formula, symmetry, system, functional, result
cubic lead zirconium oxide, -, -, DFT-r2SCAN, theoretical band gap 2.85 eV
W2Mn3Si, P63/mmc, (20-21) surface, DFT-r2SCAN, surface energy 2.73 J/m2